According to r2SCAN+U, Nb$_{6}$V$_{3}$O$_{11}$ (P$\bar{3}$m1, #164) has a bulk modulus K of 220 GPa.
According to DFT (r2SCAN), CoRuSi$_{2}$ (R3, #146) has a bulk modulus K of 219 GPa.
At the DFT (r2SCAN) level, MoOs3B4 (P-6m2) shows a bulk modulus K of 349 GPa.
According to DFT (r2SCAN), PbTbF$_{5}$ (P3m1, #156) has a bulk modulus K of 70 GPa.
According to r2SCAN+rVV10, SiP (P$\bar{3}$m1, #164) has a bulk modulus K of 40 GPa.
At the DFT (r2SCAN) level, Yb$_{2}$Al$_{2}$O$_{5}$ (Pnma, #62) shows a bulk modulus K of 155 GPa.
According to DFT (r2SCAN), A15 Nb$_{3}$Si has a bulk modulus K of 185 GPa.
At the r2SCAN+rVV10 level, K$_{2}$PdH$_{6}$ (Fm$\bar{3}$m, #225) shows a bulk modulus K of 19 GPa.
At the DFT (r2SCAN) level, Li$_{3}$MgGeP$_{3}$ (Cm, #8) shows a bulk modulus K of 49 GPa.
At the DFT (r2SCAN) level, Ba2ZrNbO6 (Fm-3m) shows a bulk modulus K of 174 GPa.
At the DFT (PBEsol) level, Sc$_{4}$O$_{5}$ (I4/m, #87) shows a bulk modulus K of 171 GPa.
At the DFT (r2SCAN) level, CaNi$_{2}$O$_{4}$ (Pbcm, #57) shows a bulk modulus K of 154 GPa.
According to DFT (r2SCAN), Pd5Au7 (Immm) has a bulk modulus K of 167 GPa.
At the r2SCAN+rVV10 level, NaLi$_{2}$P (Fm$\bar{3}$m, #225) shows a bulk modulus K of 42 GPa.
According to DFT (r2SCAN), Li2HgSiO4 (I-42m) has a bulk modulus K of 89 GPa.
At the DFT (r2SCAN) level, Co$_{3}$Sn$_{3}$Ge$_{3}$IrTe$_{6}$ (R$\bar{3}$, #148) shows a bulk modulus K of 85 GPa.